DFT results

| Crystal | Symmetry | Case | Functional | Result |
|---|---|---|---|---|
| Lu(SH)S | Cmc21, orthorhombic | - | the study of doping limits (r2SCAN+rVV10, against HSE06's band edges) | n-type Fermi-level limit below E_C 0.88 eV; p-type Fermi level limit above E_v 0.39 eV |
| Pt3Te2 | R32, rhombohedral | - | r2SCAN meta-GGA | formation energy from the elements -0.26 eV atom⁻¹ |
| ScPd6Cu | Fm-3m | (111) surface | BEEF-vdW, on RPBE's structures | adsorption energy ΔE_C calculated with the BEEF-vdW functional 2.27 eV; BEEF-vdW adsorption energy of CH3 0.76 eV; ΔE_C* − ΔE_CH3* (BEEF-vdW) 1.51 eV |
| β1-NiZn | P4/mmm | - | r2SCAN meta-GGA | transport spin polarisation P_t (negative for minority spin) 0.00 %; min. plasma freq. over all directions 5.52 eV; maximum plasma frequency over all directions 8.07 eV; ρ_0λ 9.8 10⁻¹⁶ Ω m²; (ρλ)_min (best transport axis) 6.3 10⁻¹⁶ Ω m²; ρ_0λ along the worst transport axis 13.6 10⁻¹⁶ Ω m² |